First-principles data

At the ωB97X-D3(BJ) level, gaseous LaBr2(NH2)⁻ (doublet, anion of: amidodibromolanthanum) shows a lanthanum–bromine distance (centre to ligand) of 2.834 Å, a La–N separation of 2.307 Å, an angle Br-La-Br of 121 deg, a minimum Br-La-N angle of 109 deg and a maximum Br-La-N angle of 110 deg.
At the ωB97X-D3(BJ) level, gaseous LaBr2(NH2) (name: amidodibromolanthanum) shows a lanthanum–bromine distance (centre to ligand) of 2.764 Å, a La–N separation of 2.254 Å, an angle Br-La-Br of 128 deg and an angle between the La–Br and La–N bonds of 116 deg.